DFT results

We ran HSE on the Ni(Si) defect in c-silicon (charge -1, spin 1/2, about Cs symmetry, nucleus: Si with 1 Ni at 2.27 Å and 3 Si at 2.35 to 2.39 Å, 2.27 Å from the atom with the most spin, mean of 2 alike) (remark: not the lowest state that a search found; the ground state is unsure; the isotropic part lacks core polarization) and found that its principal ²⁹Si hyperfine value (smallest in size) is -95.5 MHz, its principal ²⁹Si hyperfine value (middle in size) is -97.8 MHz and its principal ²⁹Si hyperfine value (largest in size) is -122 MHz. We ran HSE on the Pb(Si) defect in α-quartz silica (charge +1, spin 1/2, about C1 symmetry, nucleus: Si with 4 O at 1.60 to 1.64 Å, 3.79 Å from the atom with the most spin) (remark: HSE06, which gave the structure, may spread the hole too far; the isotropic part lacks core polarization) and found that its principal ²⁹Si hyperfine value (smallest in size) is 2.72 MHz, its principal ²⁹Si hyperfine value (middle in size) is 3.85 MHz and its principal ²⁹Si hyperfine value (largest in size) is 3.94 MHz. We ran HSE on V(Si)–N(C) in 4H-silicon carbide (4H polytype, charge -2, spin 1/2, on the hexagonal site of C and the quasi-cubic site of Si, about C1 symmetry, nucleus: Si with 4 C at 1.84 to 1.90 Å, 1.84 Å from the atom with the most spin) (remark: the isotropic part lacks core polarization) and found that its principal ²⁹Si hyperfine value (smallest in size) is 28.9 MHz, its principal ²⁹Si hyperfine value (middle in size) is 31.2 MHz and its principal ²⁹Si hyperfine value (largest in size) is 33.7 MHz. When V(N)–P(Si) in β-silicon nitride [P63/m, No. 176] (charge -3, spin 1/2, on the N site with 3 Si at a mean 1.74 Å, about Cs symmetry, nucleus: Si with 4 N at 1.62 to 1.77 Å, 3.41 Å from the atom with the most spin) is calculated with HSE (remark: its atoms moved far from the named sites; the isotropic part lacks core polarization), the principal ²⁹Si hyperfine value (smallest in size) is 7.07 MHz, the principal ²⁹Si hyperfine value (middle in size) is 7.90 MHz and the principal ²⁹Si hyperfine value (largest in size) is 8.65 MHz. When Ge on Si's site in Si2N2O [Cmc21] (charge -1, spin 1/2, about C1 symmetry, nucleus: Si with 1 O at 1.61 Å and 3 N at 1.73 to 1.75 Å, 2.99 Å from the atom with the most spin) is calculated with HSE (remark: this charge is never the stable one; the isotropic part lacks core polarization), the principal ²⁹Si hyperfine value (smallest in size) is 9.28 MHz, the principal ²⁹Si hyperfine value (middle in size) is 12.1 MHz and the principal ²⁹Si hyperfine value (largest in size) is 12.4 MHz.